1. In2GaP2As (Cm), (010) surface, 10.2 Å film: LDA electron affinity (EA) 4.15 eV
2. InGa5Te4S2 (No. 8), two-dimensional (2D) nanosheet, 3L: LDA (remark: doubtful) electron affinity (EA) 4.48 eV
3. K2TeBr4I2 (No. 12), (001) slab, thickness t = 19.3 Å: PBEsol electron affinity (EA) 4.05 eV
4. 2H-CdI2, two-dimensional (2D) nanosheet, 2L: rev-vdW-DF2 electron affinity (EA) 4.18 eV
5. RbAg3Se2 (No. 12), (110) slab, thickness t = 8.3 Å: HSE06 electron affinity (EA) 2.50 eV
6. Cd3S2Se (No. 186), (10-10) slab, thickness t = 3.6 Å: HSE12s electron affinity (EA) 3.42 eV
7. Mo2Se3Te, sulfur atom occupying a selenium lattice site (S(Se)) (site 2 of 3) in a sheet, 1 of 18 replaced: HSE06 (remark: doubtful) electron affinity (EA) 4.06 eV
8. InGaSSe (Pmn21), (100) surface, 9.7 Å film: LDA electron affinity (EA) 4.75 eV
9. AuSnInSe3 (No. 63), (010) slab, thickness t = 13.9 Å: PBEsol electron affinity (EA) 4.17 eV
10. RbLuO2 (No. 194), (11-20) slab, thickness t = 5.1 Å: BEEF-vdW electron affinity (EA) 2.01 eV
11. CuB2C8N8, phosphorus atom occupying a nitrogen lattice site (P(N)) (site 1 of 3) in a sheet, 1 of 8 replaced: r²SCAN+D4 (remark: doubtful) electron affinity (EA) 5.38 eV
12. CsBr3 (No. 62), (001) slab, thickness t = 14.3 Å: HISS electron affinity (EA) 3.56 eV
13. α-NaAlH4, (101) slab, thickness t = 9.0 Å: HSE06 electron affinity (EA) 0.93 eV
14. Li2PdBr6 (No. 162), two-dimensional (2D) nanosheet, 4L: vdW-DF2 electron affinity (EA) 6.50 eV
15. Cs3Rb3Bi2, (11-20) film, about 10 Å thick, with Na for the outermost Cs: r²SCAN electron affinity (EA) 2.15 eV
16. LaCuS2 (P3m1), (11-20) surface, 10.1 Å film: r²SCAN electron affinity (EA) 2.34 eV
17. CdF2 (P42/mnm), (110) surface, 14.5 Å film: HSE06 electron affinity (EA) 4.95 eV [experimental value: CdF2 (fluorite, Fm-3m): electron affinity 4 eV (single crystal, photoemission yield)]
18. Li3Tl2Br5 (No. 12), (010) slab, thickness t = 4.2 Å: LDA electron affinity (EA) 2.53 eV
19. Cu2SiS3 (No. 44), (100) slab, thickness t = 10.9 Å: HSE06 electron affinity (EA) 4.30 eV
20. Ba3RuN3 (No. 176), (0001) slab, thickness t = 10.9 Å: HSE06 electron affinity (EA) 2.20 eV
21. Ac4CoCl5 (No. 71), (100) slab, thickness t = 8.0 Å: HSE06 (remark: doubtful: this k-mesh is coarse for a metal) electron affinity (EA) 2.32 eV
22. NaO2Cl (C2/c), (100) surface, 8.7 Å film: HSE06 electron affinity (EA) 1.50 eV
23. MgCd2S2Se (No. 44), (100) slab, thickness t = 10.4 Å: r²SCAN electron affinity (EA) 3.95 eV
24. In2PSb (Ima2), (010) surface, 11.0 Å film: r²SCAN electron affinity (EA) 4.01 eV
25. baddeleyite-type TiO2 (P21/c), (010) surface, 9.7 Å film: WC electron affinity (EA) 2.14 eV [experimental value: TiO2 (phase not stated): electron affinity 3.9 eV]
26. Ca2MnI6, two-dimensional (2D) nanosheet: vdW-DF-C09 electron affinity (EA) 4.16 eV
27. CaSn2S3 (No. 139), (110) slab, thickness t = 11.4 Å: r²SCAN+SOC electron affinity (EA) 2.77 eV
28. SrZn2F6 (C2/m), (010) surface, 6.0 Å film: r²SCAN+SOC electron affinity (EA) 2.19 eV
29. CdSbO2Cl (No. 11), (010) slab, thickness t = 8.0 Å: vdW-DF3-opt1 electron affinity (EA) 3.91 eV
30. CsNa2Bi (No. 225), (110) slab, thickness t = 11.5 Å: LDA electron affinity (EA) 2.56 eV
31. MgTlO6I (No. 149), (11-20) slab, thickness t = 10.4 Å: PBEsol electron affinity (EA) 7.03 eV
32. CaO2 (No. 33), (010) slab, thickness t = 7.2 Å: TM (remark: doubtful: the run may have ended in a false, metastable or unconverged electronic or spin state) electron affinity (EA) 2.69 eV